Within vdW-DF3-opt2, Hg3SeTe2 (space group Pmm2) (remark: doubtful: it includes the strain energy of another functional's geometry) is found to have a formation energy of -0.08 eV/atom.
Within PBEsol+U+D4, hexagonal BaCaOS (space group P6$_3$mc) is found to have a mean electron effective mass of 0.36 m_e.
MgY3N (space group Pm-3m) (-3% biaxial strain in the (001) plane) was studied in LDA (VWN) (remark: doubtful: the average over energy may be far from the value at the Fermi level itself, and can even change the other way), where its density of states within about 0.2 eV of the Fermi level equals 1.034 states/eV per atom.
tetragonal Mg$_2$Sc$_2$Au$_2$AgZn (space group P$\bar{4}$m2) was studied in hybrid DFT (HSE06), where its density of states within about 0.2 eV of the Fermi level equals 0.462 states/eV per atom.